First-principles data

amorphous oxide with a metal composition of In:Ga:Zn = 4:2:3, O atom (bonded to 1 In, 1 Ga and 2 Zn; to 2 In and 2 Zn without the defect; 2.65 Å from the defect) at an O vacancy (charge +2; the missing O was bonded to 1 In, 1 Ga and 1 Zn; nearest metals Zn at 2.2 Å, In at 2.2 Å, Ga at 2.3 Å, Zn at 3.3 Å and In at 3.4 Å) by LAK on r²SCAN geometries (remark: such values missed their lab check; a learned potential made the glass) → ¹⁷O quadrupolar coupling constant C_Q 2.52 MHz
amorphous In-Ga-Zn oxide (In:Ga:Zn = 1:1:2), O atom (bonded to 1 In and 2 Ga; 2.51 Å from the defect) at an O vacancy (charge 0; the missing O was bonded to 1 Ga and 2 Zn; nearest metals Ga at 1.5 Å, Zn at 1.6 Å, Zn at 1.7 Å, Zn at 3.2 Å and Ga at 3.3 Å) by LAK on r²SCAN geometries (remark: such values missed their lab check; a learned potential made the glass) → ¹⁷O quadrupolar coupling constant C_Q 4.48 MHz
amorphous oxide with a metal composition of In:Ga:Zn = 1:4:1, O atom (bonded to 2 Ga and 1 Zn; 3.32 Å from the defect) at interstitial H (charge +1; as a hydroxyl; nearest metals Ga at 2.5 Å, Zn at 2.5 Å, In at 3.0 Å, Ga at 3.4 Å and In at 3.4 Å) by DFT-r2SCAN (remark: such values missed their lab check; a learned potential made the glass) → ¹⁷O quadrupolar coupling constant C_Q 6.51 MHz, quadrupolar asymmetry 0.65
amorphous oxide with a metal composition of In:Ga:Zn = 1:3:2, O atom (bonded to 2 Ga and 1 Zn at 1.81 to 2.02 Å) (the lower in coupling of 2 such), defect-free quenched configuration #5 by r²SCAN with semicore states (remark: such values missed their lab check; a learned potential made the glass) → ¹⁷O quadrupolar coupling constant C_Q 4.84 MHz
amorphous In$_2$O$_3$, O atom (bonded to 4 In; 2.36 Å from the defect) at interstitial H (charge -1; as H on metal; nearest metals In at 1.8 Å, In at 2.0 Å, In at 2.2 Å, In at 3.0 Å and In at 3.4 Å) by HSE06 on r²SCAN geometries (remark: such values missed their lab check; a learned potential made the glass; usually not the lowest form at this charge; includes a lasting rearrangement of the glass) → ¹⁷O quadrupolar coupling constant C_Q -2.82 MHz
a-InGaZnO$_4$ (cooling rate 270 K/ps), O atom (bonded to 2 In and 1 Ga; to 3 In and 1 Ga without the defect; 3.46 Å from the defect) at interstitial H (charge +1; as a hydroxyl; nearest metals Zn at 2.6 Å, Zn at 2.6 Å, Zn at 2.7 Å, In at 2.9 Å and Ga at 3.1 Å) by DFT-r2SCAN (remark: such values missed their lab check; a learned potential made the glass) → ¹⁷O quadrupolar coupling constant C_Q 3.49 MHz, quadrupolar asymmetry 0.56
amorphous In-Zn oxide (In:Zn = 1:1), O atom (bonded to 3 In and 1 Zn; 2.51 Å from the defect) at interstitial H (charge -1; as a hydroxyl; nearest metals In at 2.6 Å, In at 2.6 Å, Zn at 2.7 Å, In at 2.7 Å and In at 2.9 Å) by DFT-r2SCAN (remark: such values missed their lab check; a learned potential made the glass; it may ionize in a larger cell; metals trap two of the electrons, and in HSE06 such forms are almost never as stable as charge +1) → ¹⁷O quadrupolar coupling constant C_Q 2.58 MHz, quadrupolar asymmetry 0.77
amorphous oxide with a metal composition of In:Ga:Zn = 1:3:6, O atom (bonded to 4 Zn; 3.12 Å from the defect) at an O vacancy (charge 0; the missing O was bonded to 1 Ga and 3 Zn; nearest metals Zn at 1.4 Å, Zn at 1.6 Å, Zn at 2.0 Å, Ga at 2.5 Å and Zn at 2.9 Å) by HSE06 on r²SCAN geometries (remark: such values missed their lab check; a learned potential made the glass) → ¹⁷O quadrupolar coupling constant C_Q 1.53 MHz
amorphous InZnO_x (In/Zn = 1/5), O atom (bonded to 1 In and 2 Zn; to 1 In and 3 Zn without the defect; 3.49 Å from the defect) at an O vacancy (charge 0; the missing O was bonded to 1 In and 4 Zn; nearest metals Zn at 1.7 Å, Zn at 1.7 Å, In at 2.3 Å, Zn at 2.3 Å and Zn at 2.4 Å) by HSE06 on r²SCAN geometries (remark: such values missed their lab check; a learned potential made the glass; it may ionize in a larger cell; the sign means little, as η is near 1) → ¹⁷O quadrupolar coupling constant C_Q 3.97 MHz
amorphous oxide with a metal composition of In:Ga:Zn = 2:1:1, O atom (bonded to 1 In, 2 Ga and 1 Zn at 1.87 to 2.31 Å), defect-free quenched configuration #3 by DFT-r2SCAN (remark: such values missed their lab check; a learned potential made the glass; the sign means little, as η is near 1) → ¹⁷O quadrupolar coupling constant C_Q 3.43 MHz, quadrupolar asymmetry 0.97
amorphous oxide with a metal composition of In:Ga:Zn = 1:2:1, O atom (bonded to 1 In and 2 Ga at 1.87 to 2.11 Å), defect-free quenched configuration #4 by LAK on r²SCAN geometries (remark: such values missed their lab check; a learned potential made the glass) → ¹⁷O quadrupolar coupling constant C_Q 6.36 MHz
amorphous InZnO_x (In/Zn = 1/3), O atom (bonded to 4 Zn; 2.85 Å from the defect) at an O vacancy (charge 0; the missing O was bonded to 1 In and 3 Zn; nearest metals In at 1.7 Å, Zn at 1.8 Å, Zn at 1.9 Å, Zn at 2.3 Å and Zn at 3.4 Å) by LAK on r²SCAN geometries (remark: such values missed their lab check; a learned potential made the glass) → ¹⁷O quadrupolar coupling constant C_Q 2.40 MHz
amorphous oxide with a metal composition of In:Ga:Zn = 3:1:2, O atom (bonded to 3 In and 1 Zn at 1.91 to 2.24 Å), defect-free quenched configuration #4 by r²SCAN with semicore states (remark: such values missed their lab check; a learned potential made the glass) → ¹⁷O quadrupolar coupling constant C_Q 2.41 MHz
amorphous In-Ga-Zn oxide (In:Ga:Zn = 5:1:3), O atom (bonded to 2 In, 1 Ga and 1 Zn; 3.59 Å from the defect) at an O vacancy holding one H (charge -1; as H on metal; the missing O was bonded to 2 In, 1 Ga and 1 Zn; nearest metals In at 1.8 Å, In at 1.9 Å, In at 2.7 Å, In at 3.3 Å and Ga at 3.6 Å) by LAK on r²SCAN geometries (remark: such values missed their lab check; a learned potential made the glass; it may ionize in a larger cell; metals trap two of the electrons, and in HSE06 such forms are almost never as stable as charge +1) → ¹⁷O quadrupolar coupling constant C_Q 2.30 MHz
amorphous InZnO_x (In/Zn = 5/1), O atom (bonded to 1 In and 2 Zn; 2.82 Å from the defect) at interstitial H (charge -1; as H on metal; nearest metals In at 1.9 Å, In at 2.3 Å, Zn at 2.6 Å, Zn at 2.9 Å and In at 3.2 Å) by HSE06 on r²SCAN geometries (remark: such values missed their lab check; a learned potential made the glass; usually not the lowest form at this charge) → ¹⁷O quadrupolar coupling constant C_Q 3.63 MHz
amorphous oxide with a metal composition of In:Ga:Zn = 3:1:1, O atom (bonded to 2 In and 1 Ga at 1.84 to 2.15 Å) (the lower in coupling of 2 such), defect-free quenched configuration #2 by LAK on r²SCAN geometries (remark: such values missed their lab check; a learned potential made the glass) → ¹⁷O quadrupolar coupling constant C_Q -3.34 MHz
amorphous Ga$_2$O$_3$, O atom (bonded to 3 Ga; 3.78 Å from the defect) at an O vacancy holding one H (charge +1; as H on metal; the missing O was bonded to 3 Ga; nearest metals Ga at 1.8 Å, Ga at 2.0 Å, Ga at 2.9 Å, Ga at 3.0 Å and Ga at 3.4 Å) by LAK on r²SCAN geometries (remark: such values missed their lab check; a learned potential made the glass) → ¹⁷O quadrupolar coupling constant C_Q 4.09 MHz
amorphous In-Ga oxide (In:Ga = 3:1), O atom (bonded to 3 In and 1 Ga; 3.57 Å from the defect) at interstitial H (charge +1; as a hydroxyl; nearest metals In at 2.6 Å, In at 2.7 Å, In at 2.8 Å, Ga at 2.9 Å and In at 3.5 Å) by LAK on r²SCAN geometries (remark: such values missed their lab check; a learned potential made the glass; the sign means little, as η is near 1) → ¹⁷O quadrupolar coupling constant C_Q -2.28 MHz
amorphous In-Ga-Zn oxide (In:Ga:Zn = 2:1:3), O atom (bonded to 2 In and 2 Zn; 3.03 Å from the defect) at interstitial H (charge -1; as H on metal; nearest metals In at 1.8 Å, In at 2.5 Å, In at 2.9 Å, In at 3.2 Å and Zn at 3.3 Å) by DFT-r2SCAN (remark: such values missed their lab check; a learned potential made the glass; usually not the lowest form at this charge) → ¹⁷O quadrupolar coupling constant C_Q 2.00 MHz, quadrupolar asymmetry 0.39
amorphous InGaO_x (In/Ga = 1/1), O atom (bonded to 1 In and 2 Ga at 1.82 to 2.09 Å), defect-free quenched configuration #4 by LAK on r²SCAN geometries (remark: such values missed their lab check; a learned potential made the glass) → ¹⁷O quadrupolar coupling constant C_Q 4.92 MHz
amorphous oxide with a metal composition of In:Ga:Zn = 1:1:4, O atom (bonded to 2 In and 2 Zn at 1.98 to 2.32 Å), defect-free quenched configuration #3 by LAK on r²SCAN geometries (remark: such values missed their lab check; a learned potential made the glass) → ¹⁷O quadrupolar coupling constant C_Q 1.60 MHz
amorphous Ga-Zn oxide (Ga:Zn = 5:1), O atom (bonded to 3 Ga; 3.29 Å from the defect) at an O vacancy holding one H (charge -1; as H on metal; the missing O was bonded to 2 Ga and 1 Zn; nearest metals Ga at 1.2 Å, Ga at 1.8 Å, Zn at 2.5 Å, Ga at 3.3 Å and Ga at 3.3 Å) by LAK on r²SCAN geometries (remark: such values missed their lab check; a learned potential made the glass; metals trap two of the electrons, and in HSE06 such forms are almost never as stable as charge +1) → ¹⁷O quadrupolar coupling constant C_Q 4.77 MHz
amorphous InGaO_x (In/Ga = 1/2), O atom (bonded to 1 In and 2 Ga; 3.76 Å from the defect) at an O vacancy (charge 0; the missing O was bonded to 1 In and 2 Ga; nearest metals Ga at 1.6 Å, Ga at 1.8 Å, In at 2.2 Å, Ga at 3.2 Å and Ga at 3.5 Å) by LAK on r²SCAN geometries (remark: such values missed their lab check; a learned potential made the glass) → ¹⁷O quadrupolar coupling constant C_Q -4.69 MHz
amorphous InGaO_x (In/Ga = 1/5), O atom (bonded to 3 Ga; 3.05 Å from the defect) (the lower in coupling of 2 such) at an O vacancy (charge 0; the missing O was bonded to 3 Ga; nearest metals Ga at 1.5 Å, Ga at 1.6 Å, Ga at 2.3 Å, In at 3.1 Å and Ga at 3.4 Å) by DFT-r2SCAN (remark: such values missed their lab check; a learned potential made the glass) → ¹⁷O quadrupolar coupling constant C_Q 4.86 MHz, quadrupolar asymmetry 0.30
amorphous In-Ga-Zn oxide (In:Ga:Zn = 4:1:1), O atom (bonded to 1 In, 1 Ga and 1 Zn; 2.40 Å from the defect) at interstitial H (charge -1; as H on metal; nearest metals Zn at 1.7 Å, Ga at 1.7 Å, Zn at 2.3 Å, Zn at 2.7 Å and Ga at 3.1 Å) by DFT-r2SCAN (remark: such values missed their lab check; a learned potential made the glass; usually not the lowest form at this charge) → ¹⁷O quadrupolar coupling constant C_Q 4.39 MHz, quadrupolar asymmetry 0.40